[r2SCAN] cubic AgAl7 (Fm-3m): V/N = 16 A^3/atom